Computed values

Compound & Symmetry & System & Theory & Remark & Result \\
\hline
Si(100)(2×1) with 0.5 ML OH and 0.5 ML H paired on each dimer, with OH confined to one side of the row & - & O atom (in OH; bonded to H, and to Si of the surface; donating an H bond to O) of reacted H2O2 (split into 2 × OH (on Si)), coverage 0.85 × 10¹⁴ cm⁻² & PBEsol ΔSCF on r²SCAN+rVV10 geometries & other products may be lower & O 1s core-electron binding energy (CEBE) from the adsorbate-free substrate's vacuum level on a scale anchored to one measured line 536.57 eV \\
P21/c monoclinic ZrO2 doped with Ge on 12.5% of cation sites, dopants filling adjacent cation planes in turn, planes normal to b of the polar phase & - & variable-cell relaxation to zero stress, Zr28Ge4O64 supercell & r²SCAN+rVV10 & the monoclinic phase is strongly distorted & density (ρ) 5.818 g cm⁻³; effective frequency of the polar lattice vibrations 349 cm⁻¹ \\
gas-phase dissociative ionization e⁻ + AlMe(SMe) → Al(SMe) + CH3⁺ + 2 e⁻ & - & - & ωB97M-V//ωB97X-D3(BJ) & not checked against measurements & reaction threshold energy from thermochemistry at 0 K 11.33 eV \\
perovskite CaTiO3 with 6 Ca replaced by La and 6 Ti by Al in a supercell of 8 formula units & - & one quasi-random cell, stress-free, space group Amm2 & r²SCAN+rVV10 & not checked against measurements & CN_eff(La) 10.6; Δr_max(La) from the ideal site 0.11 Å; average bond length at the Al sites 1.903 Å; minimum first-shell bond length R_min of Al 1.872 Å; CN_eff(Al) 6; Δr_max(Al) from the ideal site 0.05 Å \\
amorphous In-Ga-Zn oxide (In:Ga:Zn = 3:1:1) & - & O atom (bonded to 2 In, 1 Ga and 1 Zn; 3.24 Å from the defect) at an O vacancy holding two H (charge +2; as one H on metal and a hydroxyl; the missing O was bonded to 3 In; nearest metals In at 1.8 Å, In at 2.5 Å, In at 2.7 Å, Zn at 3.3 Å and In at 3.5 Å) & HSE06 on r²SCAN geometries & such values missed their lab check; a learned potential made the glass; the sign means little, as η is near 1 & ¹⁷O quadrupole coupling constant (C_Q) 2.62 MHz \\
sinoite (disilicon dinitride oxide) & - & Ru incorporated on the Si sublattice & DD-RSH-CAM & less sure for a partly filled d or f shell; the carriers may be the host's own; a charge may not be stable; the host's gap may be too wide & charge-state transition level (2+/+) referenced to the VBM 0.54 eV; charge-state transition level (2+/+) under the CBM 7.57 eV; charge-state transition level (3−/4−) referenced to the VBM 7.25 eV; charge-state transition level (3−/4−) under the CBM 0.86 eV \\
Si substituting for Cu at the coincidence interface of Al-terminated θ-CuAl2(001) with O-terminated α-quartz SiO2(0001) & - & one impurity atom per 1.08 nm², near-coincidence match of 3:5 surface cells, in-plane rotation 15°, misfit accommodated by straining SiO2 3.5% and -0.4% & DFT-PBEsol & not checked against measurements; an idealized interface, with no sites tried inside the SiO2; the partner has distorted & solute segregation energy to the energetically preferred site from a substitutional site in bulk CuAl2 (negative if bound) -0.23 eV \\
amorphous phase of In-Ga-Zn-O with 5:1:3 cation stoichiometry & - & In atom (bonded to 5 O; to 6 O without the defect; 2.99 Å from the defect) at interstitial H (charge -1; as H on metal; nearest metals Zn at 1.6 Å, Zn at 1.7 Å, Zn at 2.9 Å, In at 2.9 Å and Ga at 3.0 Å) & DFT-r2SCAN & not checked against measurements; a learned potential made the glass; usually not the lowest form at this charge; without the cell's charged background, about 0.2 eV higher per unit of positive charge; with the core hole its sign may differ & initial-state ΔBE(In 1s) vs. the In mean in the defect-free film -0.04 eV; initial-state In 1s core-level shift (CLS) from the same atom's binding energy in the pristine structure 0.22 eV \\
hexagonal LaNiP & P6_3/mmc & r²SCAN geometry & PBEsol + Boltzmann transport with a constant mean free path & the same calculation in r2SCAN missed its lab check; so anisotropic that a polycrystal's value can lie far from the mean & apparent carrier conc. n_Hall at 295 K (from magnitude of avg. R_H) 6.35 ×10²² cm⁻³; μ_Hall/ℓ (T = 295 K, MFP ℓ in nm) 0.389 cm²/(V s) \\
zinc-blende AlAs & F-43m & interstitial F & r²SCAN with HSE06 band edges & a lower state may be missing & charge-state transition level (+/−) referenced to the VBM 0.44 eV; charge-state transition level (+/−) under the CBM 1.65 eV \\
pristine (010) facet of Pnma NiSi (smallest lattice constant b) & - & surface Si atom (bonded to 6 Ni and Si, and to Mo of the adsorbate; 1.1 Å below the adsorbate-free surface's top heavy atom) beside intact adsorbed MoO2Cl2, coverage 0.89 × 10¹⁴ cm⁻² & PBEsol ΔSCF on r²SCAN+rVV10 geometries & its lab check passed, but had no case like this; the thin slab distorts; the surface is metastable, as it has a lower form & BE(Si 2p3/2) relative to the Fermi edge with single-line experimental calibration 99.71 eV; binding energy offset of the silicon 2p3/2 photoemission peak from the substrate's own peak -0.06 eV \\
amorphous phase of In-Ga-Zn-O with 3:1:2 cation stoichiometry & - & Zn atom (bonded to 4 O; 2.42 Å from the defect) at interstitial H (charge -1; as a hydroxyl; nearest metals Zn at 2.4 Å, Zn at 2.4 Å, Zn at 2.5 Å, In at 2.8 Å and In at 2.9 Å) & DFT-r2SCAN & such values missed their lab check; a learned potential made the glass; metals trap two of the electrons, and in HSE06 such forms are almost never as stable as charge +1 & ⁶⁷Zn NMR quadrupolar coupling parameter C_Q 21.2 MHz; EFG asymmetry parameter η 0.43 \\